Simulation summary

r²SCAN+rVV10 gives t-HfO2 (P42/nmc) (+2% biaxial strain relative to the polar phase's (101) plane, lowest-energy orientation for this phase) (remark: the tetragonal cell is distorted, and is tetragonal only on average) a mean atomic charge of Hf from Bader analysis of 2.74 e and a mean atomic charge of O from Bader analysis of -1.37 e. r²SCAN+rVV10 gives the antipolar o-phase of Hf0.5Zr0.5O2 with space group P 2_1/b 2_1/c 2_1/a (Pbca) (epitaxially strained to the (001) plane of the polar phase at +2% biaxial strain, in its own lowest-energy orientation, single Hf16Zr16O64 SQS) a mean atomic charge of Hf from Bader analysis of 2.73 e, a mean atomic charge of Zr from Bader analysis of 2.69 e and a mean atomic charge of O from Bader analysis of -1.36 e. r²SCAN+rVV10 predicts that Pbcn Hf0.75Zr0.25O2 (unstressed, disorder represented by a single Hf24Zr8O64 quasirandom cell) has a mean atomic charge of Hf from Bader analysis of 2.74 e, a mean atomic charge of Zr from Bader analysis of 2.71 e and a mean atomic charge of O from Bader analysis of -1.37 e.